Computed values

Q: What does MACE-MPA-0 (machine-learned potential) give for Y2GaSnGe (Cm)?
A: The elastic Debye temperature is 271.1 K.

Q: What does rSCAN give for Tl2PdHgCl6 (100) (C2/m, #12) (slab thickness = 10.3 Å) (remark: doubtful: it includes the strain energy of another functional's geometry)?
A: The surface energy is 0.10 J/m2.

Q: What does r²SCAN give for RuTlTeO6 (11-20) (P312, #149) (slab thickness = 10.5 Å)?
A: The ionization energy is 5.97 eV.

Q: What does r²SCAN+rVV10 give for Ti at the Mo position (Ti_Mo) in W3MoSi8 (P4/mmm, #123) (site fraction 1/4)?
A: The density of states within about 0.4 eV of the Fermi level is 0.160 states/eV per atom.

Task: estimate the PBEsol result for the (100) surface of SnGe4C (I-4m2) (7.6 Å film, hydrogen-capped).
Answer: density of states within about 0.2 eV of the Fermi level 0.068 states/eV per atom and surface energy relative to the bulk and H2 molecules -0.211 J/m²

Task: estimate the r²SCAN+SOC result for a neutral Hg vacancy defect (v_Hg) in Ag2HgGeS2Te2 (Fmm2, #42) (supercell size: 32 atoms, reference: pure elements) (remark: doubtful: it includes the strain energy of another functional's geometry).
Answer: defect formation energy 0.84 eV

Task: estimate the PBEsol result for O at the Cl position (O_Cl) in a sheet of TeAsCl (site fraction 1/12).
Answer: substitution energy 0.59 eV

Q: What does LDA give for SrCo2PAs (I4mm)?
A: The density of states within about 0.2 eV of the Fermi level is 0.876 states/eV per atom, the spin polarisation near the Fermi level is 13.84 % and the largest spin moment on one atom is 0.170 μB.